crystal & system & functional & remark & result \\
\hline
the aqueous cleavage of the Si-Cl bond of Si(OSiH3)2(OH)-Cl (a cluster model of SiO2 with leftover Cl) by HF & 3 further explicit waters, etchant at 1 mol/L, associative path & ωB97M-V/C-PCM//B3LYP-D4 & this method missed its lab check & free energy of the pre-reaction complex with respect to the isolated reactants at 25 °C 27.1 kJ/mol; G_rel of the 1st TS (Si–F formation with 2-fold H transfer, 25 °C, separated reactants as reference) 51.7 kJ/mol; free energy of the adduct intermediate relative to the isolated reactants at 25 °C 35.2 kJ/mol; Gibbs free energy of the product complex relative to the separated reactants at 25 °C -18.1 kJ/mol \\
P-F bond rupture in [PH(O)2-F]⁻ by H3O⁺ attack (aqueous acid hydrolysis) & 3 additional explicit water molecules, 1 M etchant, associative mechanism & DLPNO-CCSD(T)/CBS//B3LYP-D4 plus ωB97M-V/SMD solvation & this method missed its lab check; probably too high, as the hydronium must stay beside the bond & free energy of the pre-reaction complex with respect to the isolated reactants at 25 °C 5.5 kJ/mol; G(TS1) − G(separated reactants) for P–O bond formation with H transfer at 25 °C 94.6 kJ/mol; Gibbs free energy at 25 °C of adduct intermediate Int1 referenced to the infinitely separated reactants 94.0 kJ/mol; relative Gibbs energy of the adduct INT2 (25 °C, separated reactants as zero) 51.9 kJ/mol; relative Gibbs energy of transition state 3 (P-F cleavage and 2 H transfers, separated reactants = 0, 25 °C) 73.8 kJ/mol; Gibbs free energy of the product complex relative to the separated reactants at 25 °C 3.1 kJ/mol \\
Ta-N bond breaking by aqueous H3PO4 etchant on surface-oxidized Ta nitride (surface cluster model TaO(OH)2-NHTaO(OH)2) & 3 additional explicit waters, etchant concentration 1 mol/L, via initial coordination of the entering group to the metal & r²SCAN-D4/SMD//B3LYP-D4 & this method missed its lab check; includes the metal's uptake of water; the metal may hold too few waters; forms with a further bridge, which can be much lower, were left out & free energy of the pre-reaction complex with respect to the isolated reactants at 25 °C -95.5 kJ/mol; Gibbs energy of activation Δ‡G for TS1 measured from the isolated reactants (formation of the Ta-O bond, 25 °C) -76.3 kJ/mol; free energy at 25 °C of the intermediate with the bond unbroken and a new non-aqua ligand on the metal centre, relative to the isolated reactants -126.6 kJ/mol; free energy of the second transition state (Ta–N bond breaking) relative to the isolated reactants at 25 °C -84.5 kJ/mol; Gibbs free energy of the product complex relative to the separated reactants at 25 °C -172.3 kJ/mol \\
HBr-mediated Sn–O bond scission in the SnO2 model cluster Sn(OH)3-OSn(OH)3 in water & explicit solvation by 3 extra waters, 1 molar etchant in preassociated form, bond from metal to entering group formed first & ωB97M-V/C-PCM//B3LYP-D4 & this method missed its lab check; includes the metal's uptake of water; the metal may hold too few waters; forms with a further bridge, which can be much lower, were left out & free energy of the pre-reaction complex with respect to the isolated reactants at 25 °C -100.0 kJ/mol; G(TS1) − G(separated reactants) for Sn–Br bond formation with H transfer at 25 °C -77.5 kJ/mol; free energy at 25 °C of the intermediate with the bond unbroken and a new non-aqua ligand on the metal centre, relative to the isolated reactants -146.8 kJ/mol; free energy of the second transition state (Sn–O bond breaking) relative to the isolated reactants at 25 °C -98.9 kJ/mol; Gibbs free energy of the product complex relative to the separated reactants at 25 °C -98.6 kJ/mol \\
the aqueous cleavage of the Al-O bond of [Al(OH)3-OSi(OH)3]⁻ (a cluster model of a silicate of Al) by water & 3 further explicit waters, in pure water, hydrolysis & r²SCAN-D4/SMD//B3LYP-D4 & this method missed its lab check; includes the metal's uptake of water; the metal may hold too few waters; forms with a further bridge, which can be much lower, were left out & free energy of the pre-reaction complex with respect to the isolated reactants at 25 °C -10.2 kJ/mol; Gibbs energy of the transition state relative to the separated reactants (Al-O breaks and 2 H transfers, 25 °C) 44.8 kJ/mol; Gibbs free energy of the product complex relative to the separated reactants at 25 °C 4.5 kJ/mol \\
the aqueous cleavage of the Ge-O bond of Ge(OH)3-OSiH3 (a cluster model of SiGe's oxide) by H2O2 (keeping its O-O bond) & 3 further explicit waters, etchant at 1 mol/L, associative path & DLPNO-CCSD(T)/CBS//B3LYP-D4 plus ωB97M-V/SMD solvation & this method missed its lab check & free energy of the pre-reaction complex with respect to the isolated reactants at 25 °C 25.8 kJ/mol; G(TS1) − G(separated reactants) for Ge–O bond formation with H transfer at 25 °C 68.7 kJ/mol; free energy of the adduct intermediate relative to the isolated reactants at 25 °C 66.7 kJ/mol; G(TS2) − G(separated reactants) for Ge–O bond breaking with H transfer at 25 °C 87.7 kJ/mol; Gibbs free energy of the product complex relative to the separated reactants at 25 °C 44.5 kJ/mol \\
aqueous cleavage of the Zn-O bond of Zn(OH)(H2O)2-OZn(OH)(H2O)2 (a cluster model of an oxide of In, Ga, Zn or Sn, such as IGZO or ITO) by F⁻ & 3 additional explicit waters, etchant concentration 1 mol/L, via initial coordination of the entering group to the metal & ωB97M-V/SMD//B3LYP-D4 & this method missed its lab check; includes the metal's uptake of water; the metal may hold too few waters; forms with a further bridge, which can be much lower, were left out & free energy of the pre-reaction complex with respect to the isolated reactants at 25 °C -1.5 kJ/mol; Gibbs energy of activation Δ‡G for TS1 measured from the isolated reactants (formation of the Zn-F bond, 25 °C) 17.5 kJ/mol; free energy at 25 °C of the intermediate with the bond unbroken and a new non-aqua ligand on the metal centre, relative to the isolated reactants -3.5 kJ/mol; free energy of the second transition state (Zn–O bond breaking) relative to the isolated reactants at 25 °C 27.3 kJ/mol; Gibbs free energy of the product complex relative to the separated reactants at 25 °C 8.4 kJ/mol \\
aqueous TaO(OH)2-OTaO(OH)2 + HF2⁻ reaction (Ta–O cleavage, Ta2O5 cluster model) & 3 additional explicit waters, etchant concentration 1 mol/L, via initial coordination of the entering group to the metal & ωB97M-V/C-PCM//B3LYP-D4 & this method missed its lab check; includes the metal's uptake of water; the metal may hold too few waters; forms with a further bridge, which can be much lower, were left out & free energy of the pre-reaction complex with respect to the isolated reactants at 25 °C -78.8 kJ/mol; G(TS1) − G(separated reactants) for Ta–F bond formation with H transfer at 25 °C -48.8 kJ/mol; free-energy difference at 25 °C (first intermediate, with the bond intact and a non-water entering group attached to the metal, minus separated reactants) -140.8 kJ/mol; G_rel of the second TS (H transfer and Ta–F bond formation, 25 °C, zero at the isolated reactants) -130.2 kJ/mol; ΔG(IM2) relative to isolated reactants (bond unbroken, new metal-bound group other than H₂O, T = 25 °C) -216.1 kJ/mol; Gibbs free energy change at 25 °C from the separated reactants to the third transition state (2 H transfers) -147.2 kJ/mol \\
HF-mediated V–O bond scission in the V2O5 model cluster VO(OH)2-OVO(OH)2 in water & 3 additional explicit waters, etchant concentration 1 mol/L, via initial coordination of the entering group to the metal & ωB97M-V/SMD//B3LYP-D4 & this method missed its lab check; includes the metal's uptake of water; the metal may hold too few waters; forms with a further bridge, which can be much lower, were left out & free energy of the pre-reaction complex with respect to the isolated reactants at 25 °C 35.6 kJ/mol; Gibbs energy of activation Δ‡G for TS1 measured from the isolated reactants (formation of the V-F bond, 25 °C) 38.1 kJ/mol; free energy at 25 °C of the intermediate with the bond unbroken and a new non-aqua ligand on the metal centre, relative to the isolated reactants 2.8 kJ/mol; free energy of the second transition state (V–O bond breaking) relative to the isolated reactants at 25 °C 55.9 kJ/mol; Gibbs free energy of the product complex relative to the separated reactants at 25 °C 33.5 kJ/mol \\
the aqueous cleavage of the Hf-O bond of Hf(OH)3-OZr(OH)3 (a cluster model of doped or mixed HfO2) by water & 3 further explicit waters, in pure water, hydrolysis & ωB97M-V/SMD//B3LYP-D4 & this method missed its lab check; includes the metal's uptake of water; the metal may hold too few waters; forms with a further bridge, which can be much lower, were left out & free energy of the pre-reaction complex with respect to the isolated reactants at 25 °C -80.1 kJ/mol; free energy change from the separate reactants to the Hf-O bond-breaking transition state at 25 °C -20.3 kJ/mol; Gibbs free energy of the product complex relative to the separated reactants at 25 °C -25.6 kJ/mol \\
the aqueous cleavage of the Si-N bond of Si(CH2SiH3)(OH)2-NHSiH3 (a cluster model of SiCN) by water (helped by H3PO4) & 3 further explicit waters, etchant at 1 mol/L, associative path & LC-ωPBE-D3(BJ)/SMD//B3LYP-D4 & this method missed its lab check & free energy of the pre-reaction complex with respect to the isolated reactants at 25 °C 23.7 kJ/mol; Gibbs energy of activation Δ‡G for TS1 measured from the isolated reactants (formation of the Si-O bond, 25 °C) 42.4 kJ/mol; Gibbs free energy at 25 °C of adduct intermediate Int1 referenced to the infinitely separated reactants 26.6 kJ/mol; relative Gibbs energy of the adduct INT2 (25 °C, separated reactants as zero) 21.4 kJ/mol; G(TS3, Si-N breaking) − ΣG(isolated reactants) at 25 °C 26.9 kJ/mol; Gibbs free energy of the product complex relative to the separated reactants at 25 °C -32.8 kJ/mol \\
cleavage of the Si–O bond by H2O2 (O–O bond retained) in water for the Si(OH)2F-OSiH3 cluster model of SiO2 & 3 additional explicit water molecules, 1 M etchant, associative mechanism & DLPNO-CCSD(T)/CBS//B3LYP-D4 plus ωB97M-V/SMD solvation & this method missed its lab check & free energy of the pre-reaction complex with respect to the isolated reactants at 25 °C 21.5 kJ/mol; Gibbs free energy at 25 °C of adduct intermediate Int1 referenced to the infinitely separated reactants 68.9 kJ/mol; ΔG(separated reactants → TS2) at 25 °C (H transfer) 90.2 kJ/mol; relative Gibbs energy of the adduct INT2 (25 °C, separated reactants as zero) 82.2 kJ/mol; G(TS3, Si-O breaking) − ΣG(isolated reactants) at 25 °C 86.0 kJ/mol; Gibbs free energy of the product complex relative to the separated reactants at 25 °C 52.0 kJ/mol \\
the aqueous cleavage of the Si-O bond of Si(OH)3-OSiH3 (a cluster model of SiO2) by F⁻ & 2 further explicit waters, etchant at 1 mol/L, associative path & ωB97M-V/C-PCM//B3LYP-D4 & this method missed its lab check & free energy of the pre-reaction complex with respect to the isolated reactants at 25 °C -9.0 kJ/mol; Gibbs energy of activation Δ‡G for TS1 measured from the isolated reactants (formation of the Si-F bond, 25 °C) 19.7 kJ/mol; free energy of the adduct intermediate relative to the isolated reactants at 25 °C 5.1 kJ/mol; free energy of the second transition state (Si–O bond breaking) relative to the isolated reactants at 25 °C 40.3 kJ/mol; Gibbs free energy of the product complex relative to the separated reactants at 25 °C 8.3 kJ/mol \\
the aqueous cleavage of the Ga-Sb bond of GaCl2(H2O)-SbH2 (a cluster model of GaSb) by OH⁻ & 3 further explicit waters, etchant at 1 mol/L, hydrolysis & PBE0-D3(BJ)/SMD//B3LYP-D4 & this method missed its lab check; includes the metal's uptake of water; the metal may hold too few waters & free energy of the pre-reaction complex with respect to the isolated reactants at 25 °C -61.3 kJ/mol; G_rel of the TS (Ga–O formation + Ga–Sb scission + 2 H transfers, 25 °C, zero at isolated reactants) 108.2 kJ/mol; Gibbs free energy of the product complex relative to the separated reactants at 25 °C -38.3 kJ/mol \\
aqueous cleavage of the Si-O bond of Si(CH3)3-OSi(OH)3 (a cluster model of a silylated oxide or low-k film) by H3PO4 & adduct-free direct pathway, 1 M etchant, 3 added explicit waters & PBE0-D3(BJ)/SMD//B3LYP-D4 & this method missed its lab check & free energy of the pre-reaction complex with respect to the isolated reactants at 25 °C 8.2 kJ/mol; Gibbs energy of the transition state relative to the separated reactants (Si-O forms, Si-O breaks and H transfer, 25 °C) 107.2 kJ/mol; Gibbs free energy of the product complex relative to the separated reactants at 25 °C 6.9 kJ/mol \\
aqueous oxidation of the Si-Si bond of Si(SiH3)(CH3)(OH)-SiH3 (a cluster model of silicon with carbon) by peracetic acid & 1 M etchant, +3 explicit H2O, multi-step oxidation & LC-ωPBE-D3(BJ)/SMD//B3LYP-D4 & this method missed its lab check & free energy of the pre-reaction complex with respect to the isolated reactants at 25 °C 21.8 kJ/mol; Gibbs energy of activation Δ‡G for TS1 measured from the isolated reactants (formation of the Si-O bond, 25 °C) 105.5 kJ/mol; free energy of the adduct intermediate relative to the isolated reactants at 25 °C 51.3 kJ/mol; free energy of the second transition state (Si–O bond forming, Si–Si and O–O bonds breaking, hydrogen transfer) with respect to the isolated reactants at 25 °C 103.0 kJ/mol; Gibbs free energy of the product complex relative to the separated reactants at 25 °C -513.0 kJ/mol \\